Computed values

Formula; Case; Functional; Result
SiF₄ + CH₃SH → SiF₃SCH₃ + HF TS (protolysis, gas phase); along the singlet reaction coordinate; ωB97X-D3(BJ); "length of the breaking Si–F bond 1.91 Å; Mayer bond order for the Si-F bond being cleaved 0.61; length of the breaking H–S bond 1.57 Å; Mayer bond order for the H-S bond being cleaved 0.57; length of the forming Si–S bond 2.23 Å; Mayer bond order between the bond-forming Si and S atoms 0.89"
third transition state in the aqueous cleavage of the Si-F bond of Si(OH)3-F by water; "2 further explicit waters, in pure water, associative path; at this point: Si-F breaks and 2 H transfers"; B3LYP-D4/C-PCM; "Si–F(leaving group) distance 2.120 Å; magnitude of the imaginary wavenumber 192 cm⁻¹"